First-principles data

r2SCAN+rVV10 run on bare (110) face of molybdenum, inhibitor layer of hexamethyldisilazane (bound by SiMe3(NHSiMe3) → SiC3H10N* + SiC3H9*), 1.54 nm² cell, 0.7 molecules per nm² finished: mean nitrogen-molybdenum bond length to the surface = 2.20 Å, mean fragment charge (Bader) for the largest adsorbed piece of a molecule = -0.62 e, change in cell dipole moment relative to the uninhibited surface, positive with the positive end outward = 0.81 e Å
r2SCAN+rVV10 run on amorphous MoO3 with 4.1 OH per nm² (a model of molybdenum's native oxide), inhibitor layer of aniline (bound by aniline + OH* → C6H6N* + H2O), 1.46 nm² cell, 0.7 molecules per nm² (remark: one patch of a glass that a learned potential made; this layer may not form) finished: mean nitrogen-molybdenum bond length to the surface = 1.92 Å, mean fragment charge (Bader) for the largest adsorbed piece of a molecule = -0.09 e, change in cell dipole moment relative to the uninhibited surface, positive with the positive end outward = 0.61 e Å